Simulation summary

Fe_Ga at the Ga core of the 90° Shockley partial dislocation in gallium monoarsenide (F4̄3m) (Burgers vector 1/6⟨112⟩, line along ⟨110⟩, glide plane (111), core structure: glide set, with the double-period reconstruction, one defect per 16.0 Å of line) was studied in r²SCAN (remark: not checked against measurements), where its charge transition level ε(0/-1) in the bulk, relative to the VBM equals 0.48 eV.